First-principles data

a-SiO2 (4.1 OH/nm²), band of the O-H stretch of hydrogen-bonded OH bonded to Si (one mode per cell) at the reacting site after the step O-H* + O-HfI3* → (O)2HfI2* + HI (earlier: HfI4 binds at O-H and loses I as HI), cell area 1.5 nm²
functional: GGA-PBEsol
remark: such values missed their lab check in r2SCAN+rVV10; one small patch, and a learned potential made the glass; the product may have lower forms
harmonic frequency: 3346 cm^-1